Simulation summary

Crystal; Space group; System; Functional; Remark; Result
hydroxylated β-Ga₂O₃(010) (terminal OH: 5.8 nm⁻², bridging OH: 5.8 nm⁻²) after 11.6 OH → Br substitutions per nm²; -; 1.37 nm² surface cell; r²SCAN+rVV10; a rebuilt layer, which a real surface needn't reach; ΔE_vac vs. the unmodified surface (referenced to the potential deep in the slab) 1.52 eV
W(110) (clean surface); -; "reaction [C5H7O2]* + Mo(NMe2)4 → NMe2* + [C5H7O2]Mo(NMe2)3* (Mo(NMe2)4 = tetrakis(dimethylamido)molybdenum) at a full inhibitor layer of acetylacetone (enol) (bound by Hacac → C5H7O2* + ½ H2; 2.7 per nm²), less one molecule per cell,, 1.48 nm² supercell"; optB88-vdW//r²SCAN+rVV10; "not checked against measurements; from a constrained structure, not a true saddle; its electronic state is in doubt"; barrier height measured from the adsorbed state 2.74 eV
bare α-quartz SiO2(0001), closed by siloxane bridges; -; reaction Hf(NEtMe)4 → Hf(NEtMe)3* + NEtMe* (dissociative adsorption), 1.44 nm² cell; HSE06-D3(BJ)//r²SCAN+rVV10; "r2SCAN+rVV10 missed its lab check on barriers; may be largely strain"; "ΔE‡ (from the adsorbed state) 3.20 eV; apparent barrier referenced to separated reactants 2.27 eV; reverse barrier height Eb,rev 0.04 eV; energetic span of the reaction path (largest rise from any state to a later one) 3.20 eV"
non-crystalline In–Ga–Zn oxide with [In]:[Ga]:[Zn] = 3:1:1; -; O atom (bonded to 3 In and 1 Ga at 1.89 to 2.20 Å), non-defective cell, melt-quench realization 1; HSE06 on r²SCAN geometries; "such values missed their lab check; a learned potential made the glass"; ¹⁷O QCC (C_Q) -2.46 MHz
non-crystalline In–Ga–Zn oxide with [In]:[Ga]:[Zn] = 1:1:2; -; O atom (bonded to 2 In and 1 Zn at 1.90 to 2.21 Å), non-defective cell, melt-quench realization 1; r2SCAN; "such values missed their lab check; a learned potential made the glass"; "¹⁷O QCC (C_Q) 4.20 MHz; η (EFG) 0.37"
adsorbed Ni atom on Al-terminated NiAl(100) (CsCl type); -; bulk-truncated surface, most stable termination; RPBE; "not checked against measurements; this ideal face wouldn't be stable in equilibrium"; effective energy of formation at 300 °C with respect to the bulk stoichiometric crystal 0.03 eV
amorphous Si3N4; -; reaction Si-N + H2S → Si-SH + H-N of one molecule with one Si-N bond, at one 1.81 Å bond picked as typical, with the attacked Si bonded to 4 N, and the leaving N to 3 Si at angles of 114° and 125° to the bond; rev-vdW-DF2 on r²SCAN+rVV10 geometries; "barely checked against measurements; a learned potential made the glass; other bonds change too; probably about 0.2 eV too low, to judge by coupled cluster on molecules; the highest of 2 saddles; a higher saddle may lie on the way"; ETS (vs. free gas + empty glass) 4.74 eV
a 5-layer stack of MoS2 in AbA CaC AcA CaC AcA stacking; -; sites lettered from the bottom, anions in capitals; optB86b-vdW; not checked against measurements; "out-of-plane distance between the interfacial atomic planes of layers 1 and 2 from the bottom 3.048 angstrom; out-of-plane distance between the interfacial atomic planes of layers 2 and 3 from the bottom 3.058 angstrom; out-of-plane distance between the interfacial atomic planes of layers 3 and 4 from the bottom 3.058 angstrom; out-of-plane distance between the interfacial atomic planes of layers 4 and 5 from the bottom 3.058 angstrom"
InGaZnO₄; No. 10; silicon–vacancy complex (Si_Ga–V_O), cations ordered, O site, first shell of 1 Ga + 3 In with mean distance 2.15 Å, m_tot = 1 μB at q = +2 and 0 μB at q = +1, metastable (not lowest-energy) state at q = +1; r2SCAN; "one charge is never the lowest (negative U); the pair isn't bound at some charges"; "ΔQ (+2/+1) 3.54 amu^½ Å; maximum atomic displacement between charge states +2 and +1 0.19 angstrom"
gas-phase reaction GeF4(OMe2) → GeF4 + Me2O; -; -; r²SCAN-D4//PBE0-D3(BJ); not checked against measurements; bond dissociation enthalpy at 298 K 46.5 kJ/mol
otherwise H-covered Si(110); -; band of the scissor of SiH2 bonded to Cl and Ge (one mode per cell) at the reacting site after the step SiH2Cl2(g) → SiH2Cl* + Cl* (at two bonded surface atoms (bare Ge and bare Ge)), 1.3 nm² cell; PBEsol; "not checked against measurements; the product may have lower forms; rough, from few k-points"; in-plane IR intensity per cell (x + y) 190 km/mol
AlN; No. 186; a-type threading dislocation, Burgers vector 1/3⟨11-20⟩, line along [0001], glide plane (1-100), core structure: 5/7 ring, dipole array with cores 18 Å apart; r2SCAN; not checked against measurements; "E/L (core + elastic) 2.989 eV/Å; prelogarithmic factor Kb²/4π 0.867 eV/Å; excess volume per unit length, ΔV/L 2.0 Å³/Å"